Nb1 Si1 (#62); DFT (r2SCAN); formation energy from the elements -0.59 eV/atom
As1 Ba2 I2 (#12); r²SCAN+rVV10; formation energy from the elements -1.72 eV/atom